Calculated properties

Sr2CuO3 (Immm) (-2% uniaxial strain along [001]) was studied in r²SCAN, where its distance from Cu to its farthest first-shell neighbor equals 1.979 Å and its strain averaged over the two transverse directions equals 0.624 %.
chalcostibite CuSbS2 (Pnma) (ε_biax = -0.8% in the (001) plane) was studied in HSE, where its distance from Cu to its farthest first-shell neighbor equals 2.330 Å and its ε_⊥ (normal to the (001) plane) equals 0.628 %.
Within GGA-PBEsol, CuIr3 (Cmmm) (uniaxial strain ε = +2.4% along [100]) is found to have a distance from Cu to its farthest first-shell neighbor of 2.720 Å and a strain averaged over the two transverse directions of -0.748 %.
Ti6Cd2Cu (Fmmm) (uniaxial strain ε = +0.75% along [010]) was studied in r²SCAN, where its distance from Cu to its farthest first-shell neighbor equals 3.015 Å.